Simulation summary

Ni4IrPt4 (I4/mmm)
functional: DFT-r2SCAN
Drude plasma energy ħΩ_p: 5.25 eV
root mean square (RMS) electron velocity on the Fermi surface: 3.95 ×10⁵ m/s
bulk resistivity × electron mean free path: 8.81 ×10⁻¹⁶ Ω m²
smallest intraband plasma frequency: 5.16 eV
max. plasma freq.: 5.30 eV
ρλ along the most favorable axis: 8.47 ×10⁻¹⁶ Ω m²

La2RhIr3Sb4 (P-4m2)
functional: DFT-r2SCAN
Drude plasma energy ħΩ_p: 3.33 eV
root mean square (RMS) electron velocity on the Fermi surface: 4.03 ×10⁵ m/s
bulk resistivity × electron mean free path: 19.2 ×10⁻¹⁶ Ω m²
smallest intraband plasma frequency: 2.15 eV
max. plasma freq.: 3.79 eV
ρλ along the most favorable axis: 15.4 ×10⁻¹⁶ Ω m²

Cu3Au-type HfIr3
functional: DFT-r2SCAN
Drude plasma energy ħΩ_p: 5.93 eV
root mean square (RMS) electron velocity on the Fermi surface: 5.53 ×10⁵ m/s
bulk resistivity × electron mean free path: 8.28 ×10⁻¹⁶ Ω m²

LaIr2P2 (P4/nmm)
functional: DFT-r2SCAN
Drude plasma energy ħΩ_p: 3.38 eV
root mean square (RMS) electron velocity on the Fermi surface: 4.60 ×10⁵ m/s
bulk resistivity × electron mean free path: 21.0 ×10⁻¹⁶ Ω m²
smallest intraband plasma frequency: 2.25 eV
max. plasma freq.: 3.82 eV
ρλ along the most favorable axis: 16.3 ×10⁻¹⁶ Ω m²

In1 Ni2 Pr1 (Pmma, #51)
functional: DFT-r2SCAN
Drude plasma energy ħΩ_p: 3.62 eV
root mean square (RMS) electron velocity on the Fermi surface: 4.20 ×10⁵ m/s
bulk resistivity × electron mean free path: 17.0 ×10⁻¹⁶ Ω m²
smallest intraband plasma frequency: 3.15 eV
max. plasma freq.: 3.93 eV
ρλ along the most favorable axis: 14.6 ×10⁻¹⁶ Ω m²

LaAu3Te3 (R-3)
functional: r2SCAN+rVV10
Drude plasma energy ħΩ_p: 0.66 eV
root mean square (RMS) electron velocity on the Fermi surface: 4.64 ×10⁵ m/s
bulk resistivity × electron mean free path: 615 ×10⁻¹⁶ Ω m²
smallest intraband plasma frequency: 0.20 eV
max. plasma freq.: 0.79 eV
ρλ along the most favorable axis: 437 ×10⁻¹⁶ Ω m²

Al2 Ni1 Zr1 (Cmcm, #63)
functional: DFT-r2SCAN
Drude plasma energy ħΩ_p: 3.42 eV
root mean square (RMS) electron velocity on the Fermi surface: 4.42 ×10⁵ m/s
bulk resistivity × electron mean free path: 19.6 ×10⁻¹⁶ Ω m²
smallest intraband plasma frequency: 3.19 eV
max. plasma freq.: 3.80 eV
ρλ along the most favorable axis: 16.3 ×10⁻¹⁶ Ω m²

Cu1 Fe1 Pd6 (P4/mmm, #123)
functional: DFT-r2SCAN
Drude plasma energy ħΩ_p: 5.68 eV
root mean square (RMS) electron velocity on the Fermi surface: 4.54 ×10⁵ m/s
bulk resistivity × electron mean free path: 8.85 ×10⁻¹⁶ Ω m²
smallest intraband plasma frequency: 5.58 eV
max. plasma freq.: 5.72 eV
ρλ along the most favorable axis: 8.58 ×10⁻¹⁶ Ω m²

Ir1 Sb2 Sr6 (P-62m, #189)
functional: r2SCAN+rVV10
Drude plasma energy ħΩ_p: 0.63 eV
root mean square (RMS) electron velocity on the Fermi surface: 1.26 ×10⁵ m/s
bulk resistivity × electron mean free path: 188 ×10⁻¹⁶ Ω m²
smallest intraband plasma frequency: 0.47 eV
max. plasma freq.: 0.86 eV
ρλ along the most favorable axis: 116 ×10⁻¹⁶ Ω m²

Ag1 Cu5 Zn6 (Cmmm, #65)
functional: DFT-r2SCAN
Drude plasma energy ħΩ_p: 8.98 eV
root mean square (RMS) electron velocity on the Fermi surface: 12.9 ×10⁵ m/s
bulk resistivity × electron mean free path: 8.07 ×10⁻¹⁶ Ω m²
smallest intraband plasma frequency: 8.78 eV
max. plasma freq.: 9.18 eV
ρλ along the most favorable axis: 7.67 ×10⁻¹⁶ Ω m²

RuGe2 (C2/m)
functional: DFT-r2SCAN
Drude plasma energy ħΩ_p: 1.18 eV
root mean square (RMS) electron velocity on the Fermi surface: 2.30 ×10⁵ m/s
bulk resistivity × electron mean free path: 90.4 ×10⁻¹⁶ Ω m²
smallest intraband plasma frequency: 0.84 eV
max. plasma freq.: 1.61 eV
ρλ along the most favorable axis: 57.4 ×10⁻¹⁶ Ω m²

Ga1 La2 Rh1 (P21/m, #11)
functional: DFT-r2SCAN
Drude plasma energy ħΩ_p: 2.93 eV
root mean square (RMS) electron velocity on the Fermi surface: 3.37 ×10⁵ m/s
bulk resistivity × electron mean free path: 21.0 ×10⁻¹⁶ Ω m²
smallest intraband plasma frequency: 2.62 eV
max. plasma freq.: 3.31 eV
ρλ along the most favorable axis: 17.0 ×10⁻¹⁶ Ω m²